Calculated properties

When the reaction Al(CH3)3F* → Al(CH3)3* + F* on Pt(111) is calculated with rev-vdW-DF2 (remark: this method puts whole depositions too far uphill; a bond is so stretched that an adsorbate may be little more than its pieces), the reaction energy at infinite separation of the adsorbed species is 1.68 eV.